DFT results

Formula	Symmetry	Case	Method	Result
Zr3NiN	Cmcm	-	GGA-PBEsol	N(E) within ~0.4 eV of E_F 0.608 states/eV per atom; Voigt–Reuss–Hill shear modulus 84.27 GPa; Young's modulus E in the Hill approximation 216.8 GPa; highest Γ-point phonon frequency of the simulation cell 506.7 1/cm; Poisson's ratio (Voigt–Reuss–Hill average) 0.286; v_L (polycrystal) 6.199 km s⁻¹
ordered TiNb0.5Ta1.5N3	R3	using the Ti2NbMo3N6 cell parameters	HSE	N(E) within ~0.4 eV of E_F 0.276 states/eV per atom
VZr2Se3S3	P1	-	rVV10	N(E) within ~0.4 eV of E_F 0.450 states/eV per atom; spin polarisation in the vicinity of the Fermi level 76.76 %; Voigt–Reuss–Hill shear modulus 21.64 GPa; Young's modulus E in the Hill approximation 54.30 GPa; highest Γ-point phonon frequency of the simulation cell 310.6 1/cm; largest local magnetic moment (spin contribution) 1.130 Bohr magnetons
Cu3In2GaTe6	Cm	-	r²SCAN	N(E) within ~0.4 eV of E_F 0.138 states/eV per atom; Voigt–Reuss–Hill shear modulus 20.23 GPa; Young's modulus E in the Hill approximation 53.29 GPa; highest Γ-point phonon frequency of the simulation cell 223.5 1/cm; CuGaTe2–CuInTe2 mixing energy (R3m endmembers as reference) 0.349 meV/atom; Poisson's ratio (Voigt–Reuss–Hill average) 0.317